First-principles data

When the point defect Vac_Hg^× in Ba2HgSb2 in Cmc21 (calculated in a cell of 30 atoms) is calculated with DFT-HSE06, the calculated gap between the highest occupied and lowest unoccupied levels is 0.000 eV.
We ran mBJ on the point defect Y_Mg in magnesium tetraboride in Pnma (1 out of 8) and found that its calculated gap between the highest occupied and lowest unoccupied levels is 0.000 eV.
When a neutral Zn-on-Hg antisite (site 1 of 3) in CdHg3ZnSe5 in Imm2 (30-atom cell) is calculated with MS-B86bl, the calculated gap between the highest occupied and lowest unoccupied levels is 0.000 eV.
We ran DFT-HSE06 on a neutral P-on-Ga antisite (next to 2 P and 2 Sb) in Ga8P5Sb3 in R3 (32-atom cell) and found that its calculated gap between the highest occupied and lowest unoccupied levels is 0.103 eV.
We ran DFT (LDA) on the point defect Al_Ga^× (site 2 of 3) in Ga3Al3P5Sb in P3m1 (calculated in a cell of 36 atoms) and found that its calculated gap between the highest occupied and lowest unoccupied levels is 0.000 eV.
When the point defect Al_Si in CuInSiO4 in Imma (1 out of 6) is calculated with optB86b-vdW, the calculated gap between the highest occupied and lowest unoccupied levels is 0.000 eV.
We ran DFT-PBEsol on the point defect Al_Pb (site 1 of 2) in ordered Sr0.5Ca0.5PbTe2 in P2/m (1 out of 8) and found that its calculated gap between the highest occupied and lowest unoccupied levels is 0.000 eV.
When P substituting for Te (site 5 of 5) in Zn8Se3Te5 in P3m1 (1 in 15) is calculated with DFT-HSE06, the calculated gap between the highest occupied and lowest unoccupied levels is 0.000 eV.